DFT results

Sc6CoNi (Pmmm), +1.2% uniaxial strain along [010] by PBEsol → longest distance from Sc to its first shell of neighbours 3.298 Å, mean transverse strain -0.439 %
In6Al2O (No. 225) by PBEsol → density of states within about 0.2 eV of the Fermi level 0.471 states/eV per atom
anatase-type SnO2 (I41/amd) by HSE06 → computed smallest direct gap 3.807 eV [experimental value: SnO2 (P42/mnm): band gap = 3.5 eV (n-type electrode)]
CuN3 (I41/amd), at 2 GPa by DSH → computed smallest direct gap 2.483 eV [experimental value: CuN3 (I41/a) at ambient pressure: band gap = 4.17 eV]
In2ScPd3 (No. 123) by PET-OMat-S (machine-learned potential) → formation energy -0.7 eV per atom
ilmenite-type cadmium metatitanate by r2SCAN → mean electron effective mass 2.03 electron masses
Na2InGaSe4 (No. 82) by N12-SX → mean electron effective mass 0.25 electron masses
Mg3LiHg2 (No. 123) by r2SCAN → density 6.639 g/cm³, mean distance to the nearest neighbour 2.942 Å, lattice constant a 3.526 Å, lattice constant c 9.675 Å, mean distance from the Hg site to its 14 nearest neighbours 3.169 Å
Fe3CoPt2Ni2 (Pmmm) by EAM (force field) → volume 12 Å³ per atom
Sc2RhCoGa4 (No. 38) by r2SCAN → density of states within about 0.2 eV of the Fermi level 0.654 states/eV per atom
CsRbLi2Te2 (No. 99) by r2SCAN → mean electron effective mass 0.27 electron masses
rock-salt cadmium monosulfide, -4.5% biaxial strain in the (110) plane by PBEsol → energy relative to the unstrained cell 37.33 meV/atom, mean in-plane stress, positive in tension -6.891 GPa
Al5PSb4 (No. 82), at 1.5 GPa by r2SCAN → volume 27 Å³ per atom
Zr4NiGaN2 (No. 187), +1.5% biaxial strain in the (0001) plane, other dimensions held by PBEsol → density of states within about 0.2 eV of the Fermi level 0.704 states/eV per atom, energy relative to the unstrained cell 7.752 meV/atom, mean in-plane stress, positive in tension 5.330 GPa
HfMnAu6 (No. 12), +3.6% uniaxial strain along [010] by PET-OMat-S (machine-learned potential) → volume 18 Å³ per atom
Rb2HgSe2 (No. 12) by GW (G0W0@HSE06) → computed band gap 3.4 eV
Ta2MoS4Se2 (No. 187), +1.5% biaxial strain in the (0001) plane by r2SCAN+rVV10 → density of states within about 0.2 eV of the Fermi level 0.578 states/eV per atom, energy relative to the unstrained cell 6.669 meV/atom, mean in-plane stress, positive in tension 3.563 GPa
AgH4WNSe4 (I-4) by TASK → median energy of the optical transitions 4.738 eV
Gd2CoAl4Si2 (No. 139) by MACE-MPA-0 (machine-learned potential) → formation energy -0.6 eV per atom
beta-TeO2 (Pbca), -3% biaxial strain in the (001) plane by rev-vdW-DF2 (remark: doubtful) → hole mass (harmonic mean over directions) 0.874 m_e
chalcopyrite AISe (No. 122), +0.8% uniaxial strain along [001] by evGW0@r2SCAN → computed smallest direct gap 0.718 eV, median energy of the optical transitions 4.730 eV [experimental value: unstrained AgInSe2 (chalcopyrite, I-42d): band gap = 1.24 eV (300 K)]
Sc2PtCu2 (No. 139) by r2SCAN → density 8.549 g/cm³, mean distance to the nearest neighbour 2.681 Å
stannite copper cadmium tin sulphide (No. 121), +1% uniaxial strain along [110] by SOGGA → volume 21 Å³ per atom
FeBSi (C2/m) by MACE-MPA-0 (machine-learned potential) → formation energy -0.3 eV per atom